Q: What does r²SCAN+rVV10 give for zinc-doped Hf₀.₅Zr₀.₅O₂ in the polar Pca2_1 phase, Zn on 3.12% of cation sites with compensating V_O on 1.56% of O sites ((001) film, -2% biaxial strain, Zr₁₆Hf₁₅ZnO₆₃ SQS cell, single domain, axis 1 = long axis, axis 3 ∥ P (fluorite reference))?
A: The clamped-ion term e33^(0) is 0.64 C/m2, the internal-strain term of e33 is -1.40 C/m2 and the clamped-ion elastic constant C33 is 447 GPa.

Q: What does r²SCAN+rVV10 give for calcium-doped HfO₂ in the polar Pca2_1 phase, Ca on 3.12% of cation sites with compensating V_O on 1.56% of O sites ((111) film, +1% biaxial strain, Hf₃₁CaO₆₃ SQS cell, single domain, axis 1 = long axis, axis 3 ∥ P (fluorite reference))?
A: The clamped-ion term e33^(0) is 0.58 C/m2, the internal-strain term of e33 is -1.80 C/m2 and the clamped-ion elastic constant C33 is 435 GPa.

Task: estimate the r²SCAN+rVV10 result for ZrO₂ (polar orthorhombic, No. 29) doped with Ca and Ta on 3.12% and 6.25% of the cation sites respectively (cell and ions relaxed to zero stress, single Zr₂₉Ta₂CaO₆₄ SQS cell, single-domain state, 1 along the long axis, 3 along P measured from the fluorite phase).
Answer: clamped-ion term e33^(0) 0.65 C/m2, internal-strain term of e33 -2.27 C/m2 and clamped-ion elastic constant C33 423 GPa

Q: What does r²SCAN+rVV10 give for lanthanum- and aluminum-doped Pca2_1 ZrO₂ with the two dopants on 3.12% and 3.12% of the cation sites respectively and 1.56% of the O sites vacant for charge compensation (cell and ions relaxed to zero stress, single Zr₃₀LaAlO₆₃ SQS cell, single-domain state, 1 along the long axis, 3 along P measured from the fluorite phase)?
A: The clamped-ion term e33^(0) is 0.56 C/m2, the internal-strain term of e33 is -2.37 C/m2 and the clamped-ion elastic constant C33 is 404 GPa.

Q: What does r²SCAN+rVV10 give for wurtzite AlN with Sc on 25% of the cation sites, with the dopants filling whole columns along c (stress-free, Al36Sc12N48 cell, single domain)?
A: The clamped-ion term e33^(0) is -0.48 C/m2, the internal-strain term of e33 is 2.68 C/m2 and the clamped-ion elastic constant C33 is 391 GPa.

Q: What does r²SCAN+rVV10 give for wurtzite Al₀.₈₃Sc₀.₁₇N alloyed with La at 12.5% of the cation sites (fully relaxed, single Al₃₄Sc₈La₆N₄₈ SQS, single domain)?
A: The clamped-ion term e33^(0) is -0.61 C/m2, the internal-strain term of e33 is 2.69 C/m2 and the clamped-ion elastic constant C33 is 363 GPa.

Q: What does r²SCAN+rVV10 give for Ce-substituted Pca2₁ HfO₂, 3.12% of cation sites (cell and ions relaxed to zero stress, single Hf₃₁CeO₆₄ SQS cell, single-domain state, 1 along the long axis, 3 along P measured from the fluorite phase)?
A: The clamped-ion term e33^(0) is 0.63 C/m2, the internal-strain term of e33 is -2.08 C/m2 and the clamped-ion elastic constant C33 is 450 GPa.

Q: What does r²SCAN+rVV10 give for wurtzite AlN with Ca on 8.33% of the cation sites and Si on 8.33% of the cation sites (stress-free, one quasi-random Al40Ca4Si4N48 cell, single domain)?
A: The clamped-ion term e33^(0) is -0.44 C/m2, the internal-strain term of e33 is 1.96 C/m2 and the clamped-ion elastic constant C33 is 450 GPa.

Task: estimate the r²SCAN+rVV10 result for wurtzite Ga₀.₇₅Sc₀.₂₅N alloyed with Y at 12.5% of the cation sites (fully relaxed, single Ga₃₀Sc₁₂Y₆N₄₈ SQS, single domain).
Answer: clamped-ion term e33^(0) -0.81 C/m2, internal-strain term of e33 3.04 C/m2 and clamped-ion elastic constant C33 339 GPa

Task: estimate the r²SCAN+rVV10 result for wurtzite GaN co-doped with Zn (8.33% of cation sites) and Si (8.33% of cation sites) (film orientation (0001), 0% biaxial strain, single quasi-random Ga₄₀Zn₄Si₄N₄₈ supercell, mono-domain).
Answer: clamped-ion term e33^(0) -0.85 C/m2, internal-strain term of e33 1.60 C/m2 and clamped-ion elastic constant C33 472 GPa

Task: estimate the r²SCAN+rVV10 result for polar orthorhombic (Pca21) HfO2 with Nd on 6.25% of the cation sites and compensating vacancies on 1.56% of the O sites ((111) film at 0% biaxial strain, one quasi-random Hf30Nd2O63 cell, single domain, axis 1 the long one and 3 along the polarization as counted from fluorite).
Answer: clamped-ion term e33^(0) 0.58 C/m2, internal-strain term of e33 -2.02 C/m2 and clamped-ion elastic constant C33 439 GPa

Task: estimate the r²SCAN+rVV10 result for ZrO₂ (polar orthorhombic, No. 29) doped with In and Nb on 6.25% and 6.25% of the cation sites respectively (cell and ions relaxed to zero stress, single Zr₂₈In₂Nb₂O₆₄ SQS cell, single-domain state, 1 along the long axis, 3 along P measured from the fluorite phase).
Answer: clamped-ion term e33^(0) 0.65 C/m2, internal-strain term of e33 -2.37 C/m2 and clamped-ion elastic constant C33 420 GPa

Q: What does r²SCAN+rVV10 give for wurtzite AlN co-doped with Mg (25% of cation sites) and V (12.5% of cation sites) (fully relaxed, single Al₃₀Mg₁₂V₆N₄₈ SQS, single domain) (remark: the gap is narrow, which makes responses unsure)?
A: The clamped-ion term e33^(0) is -0.55 C/m2, the internal-strain term of e33 is 2.27 C/m2 and the clamped-ion elastic constant C33 is 399 GPa.

Q: What does r²SCAN+rVV10 give for polar orthorhombic (Pca21) ZrO2 with Bi on 6.25% of the cation sites and compensating vacancies on 1.56% of the O sites (stress-free, one quasi-random Zr30Bi2O63 cell, single domain, axis 1 the long one and 3 along the polarization as counted from fluorite)?
A: The clamped-ion term e33^(0) is 0.66 C/m2, the internal-strain term of e33 is -2.18 C/m2 and the clamped-ion elastic constant C33 is 406 GPa.

Task: estimate the r²SCAN+rVV10 result for polar orthorhombic (Pca21) ZrO₂ with La on 6.25% of the cation sites and H on 3.12% of the anion sites (cell and ions relaxed to zero stress, single Zr₃₀La₂O₆₂H₂ SQS cell, single-domain state, 1 along the long axis, 3 along P measured from the fluorite phase).
Answer: clamped-ion term e33^(0) 0.61 C/m2, internal-strain term of e33 -2.27 C/m2 and clamped-ion elastic constant C33 404 GPa

Task: estimate the r²SCAN+rVV10 result for ZnO (wurtzite), Mg content 50% of all cation sites, adjacent basal planes filled in turn by Mg (single-domain configuration, supercell of Zn₂₄Mg₂₄O₄₈, σ_ij = 0 for all components).
Answer: clamped-ion term e33^(0) -0.36 C/m2, internal-strain term of e33 1.93 C/m2 and clamped-ion elastic constant C33 283 GPa